Calculated properties

With DFT-PBEsol, we obtain for monoclinic Sn3AgNi2Pd6 [C2/m, No. 12] a theoretical energy band gap of 0.0 eV. Calculations on orthorhombic ordered Ta0.5Nb0.5Ni3 [Cmmm, No. 65] with optPBE-vdW yield a theoretical energy band gap of 0.0 eV. With hybrid DFT (HSE06), we obtain for the (100) facet of monoclinic NaO2Cl [C2/c, No. 15] (8.7 Å film) a theoretical energy band gap of 4.6 eV. With hybrid DFT (HSE06), we obtain for the (100) surface of AgCd2AlO4 [I-42m] (5.1 Å film) a theoretical energy band gap of 2.1 eV. Calculations on the (100) facet of monoclinic Ag5F3Br2 [C2/m, No. 12] (20.6 Å film) with hybrid DFT (HSE06) yield a theoretical energy band gap of 1.1 eV. With PBEsol+DMFT, we obtain for the (010) facet of MnP-type VS (6.3 Å film) a theoretical energy band gap of 0.0 eV. With DFT (LDA), we obtain for IrAg2Zn8 [Immm] a theoretical energy band gap of 0.0 eV. With DFT (r2SCAN), we obtain for rhombohedral VTaHfC2 [R3m, No. 160] a theoretical energy band gap of 0.0 eV. With WC, we obtain for the (001) surface of HfTiGe [I4/mmm] (14.7 Å film) a theoretical energy band gap of 0.0 eV. Calculations on the (11-20) surface of RbLiSnF6 [P312] (8.1 Å film) with hybrid DFT (HSE06) yield a theoretical energy band gap of 4.6 eV. Calculations on the (010) facet of monoclinic AlGa4P3Sb2 [Cm, No. 8] (8.1 Å film) with HSEsol+SOC yield a theoretical energy band gap of 1.5 eV. With DFT (r2SCAN), we obtain for the (010) facet of cobaltite (CoAsS) (5.5 Å film) a theoretical energy band gap of 0.4 eV. When bulk CoAsS (cobaltite, Pca21) is measured, the band gap is 0.6 eV (298 K). With r2SCAN+rVV10, we obtain for the (110) facet of tetragonal PdNb [P4/mmm, No. 123] (9.8 Å film) a theoretical energy band gap of 0.0 eV. With HISS, we obtain for the (110) facet of tetragonal HfFe2F8 [I-42m, No. 121] (7.0 Å film) a theoretical energy band gap of 5.5 eV. With DFT (r2SCAN), we obtain for orthorhombic NiCoGe [Pmc2_1, No. 26] a theoretical energy band gap of 0.0 eV. Calculations on a 2D slab of monoclinic Sn3Ti2S6Se4 [C2/m, No. 12] (1 layer) with r2SCAN+D3(BJ) (remark: doubtful: so small a gap may close between the k-points) yield a theoretical energy band gap of 0.0 eV.